Calculated properties

Crystal	Symmetry	Functional	net magnetization [Bohr magnetons per atom]
Co2As2O7	C2	r2SCAN+U	0.0
YAuF6	P4/mnc	r²SCAN	0.0
V6MnSn	Pm-3	r²SCAN	0.0
BiCoMn₂O₆	#7	r2SCAN+U+rVV10	0.0
Li₂Ni₂Mo₃O₁₂	#15	r2SCAN+U	0.0
Hf₅TiC₅	#12	r²SCAN	0.0
NiRh₂O₄	#109	r2SCAN+U	0.0
ZnFe2V3O11	P-1	r2SCAN+U	0.0
Pt₃InAs₅	#14	r2SCAN+rVV10	0.0
Ni₂Be₁₁	#217	r²SCAN	0.0
LiGaGeSiN4	I-4	r2SCANh	0.0
Ni2Pd2Au	P-3m1	r²SCAN	0.0